Computed values

At the HSE06 level, lead zinc telluride (PbZnTe2) [P-6m2] shows a theoretical Eg^dir of 0.979 eV.